[GGA-PBEsol] TlLiO [Pmmn]: average volume per atom = 16.2 Å3/atom
[PBEsol+DMFT] MnCo2Al [Fm-3m], +0.8% biaxial strain in the (110) plane: largest lasting magnetic moment of any d shell in the paramagnetic regime = 3.202 Bohr magnetons, largest unscreened (instantaneous) d-shell local moment = 3.433 Bohr magnetons
[SCAN] L12 trinickel silicide, shear strain of +2.4% between the [110] and [001] directions: N(E) within ~0.2 eV of EF = 0.534 states/eV per atom, average Fermi velocity = 1.587 10⁵ m/s, ΔE vs. the undeformed cell = 3.061 meV atom⁻¹, σ_shear = 3.963 GPa
[GGA-PBEsol] Be2PN3 [Cmc21]: conduction-band effective mass = 0.56 m₀
[r²SCAN] Zn2Mn3Y3N2 [R-3m]: average volume per atom = 17.0 Å3/atom
[GGA-PBEsol] karrooite (MgTi2O5) [Cmcm], -1.6% biaxial strain in the (010) plane: conduction-band effective mass = 2.16 m₀
[HSE] Ga2BaGeO6 [R-3], R-3 configuration, 67% heteroatomic pairs: average volume per atom = 13.8 Å3/atom
[HSE] Zr2WAu [P4/mmm] (remark: doubtful: it includes the strain energy of another functional's geometry): ΔEf = -0.23 eV per atom
[GGA-PBEsol] Mn3STe2 [Imm2] (remark: not the ground state): average volume per atom = 26.6 Å3/atom
[MS-PBEl] SnAuPd [R3m] (remark: doubtful: it includes the strain energy of another functional's geometry): ΔEf = -0.25 eV per atom
[HSE] hexagonal tungsten disilicide, [1-100] axis strained uniaxially by +0.8%: calculated band-gap energy = 0.39 eV; vs experiment: WSi2 (hexagonal, P6222): band gap = 0.4 eV (film, thermal gap from intrinsic region above 800 K, metastable phase, sheet resistivity vs temperature)
[mBJ] TaLaSr2O6 [R-3], using the Ca2LaTaO6 cell parameters (remark: doubtful): hole effective mass (harmonic mean over directions) = 2.469 m₀
[r²SCAN] ReKBr6 [R-3], (0001) in-plane biaxial strain of -3%, no out-of-plane cell relaxation: mean nearest-neighbour (NN) spacing = 2.575 angstrom, minimum first-shell distance around Br = 2.477 angstrom, longest Br–X distance (X = first-shell neighbor) = 2.477 angstrom
[r²SCAN] titanium monocarbide [P6_3/mmc], 6 GPa: cell parameter a = 3.017 angstrom, cell length c = 5.332 angstrom, volumetric mass density = 4.733 g cm⁻³, mean nearest-neighbour (NN) spacing = 2.193 angstrom, minimum first-shell distance around C = 2.193 angstrom, longest C–X distance (X = first-shell neighbor) = 2.193 angstrom; vs experiment: TiC (cubic, Fm-3m) at ambient pressure: density = 4.92 g/cm³ (theoretical); TiC (hexagonal martensite, P63/mmc) at ambient pressure: a = 3.06 Å (deformation-induced martensite)
[DFT-LDA] NiPdPt2Co2 [P4mm]: ΔEf = -0.02 eV per atom
[v2-sregTM] ordered FeCu2Al2.5In1.5 [C2]: calculated band-gap energy = 0.00 eV